Computed values

Within RPBE on r2SCAN geometries, Be dissolved in tantalum nitride (Ta2N) [P-31m] (rich limits from the elemental reference phases or the onset of spontaneous vacancy formation, neglecting secondary compound phases) (remark: the same calculation in r2SCAN missed its lab check) is found to have an activation energy for Ta-vacancy-mediated diffusion at equilibrium under Ta-rich conditions, referenced to the most stable site of 6.12 eV and an equilibrium activation energy for diffusion by the Ta vacancy mechanism, relative to its most stable site (N-rich limit) of 3.69 eV.